DFT results

[MACE-MPA-0 (machine-learned potential)] orthorhombic hafnium germanate (HfGeO4) (Cmmm, No. 65) (remark: without LO-TO splitting): ω_max(Γ) = 763 cm^-1
[MACE-MPA-0 (machine-learned potential)] orthorhombic Ni8PtFe3 (Pmmm, No. 47) (remark: without LO-TO splitting): ω_max(Γ) = 264 cm^-1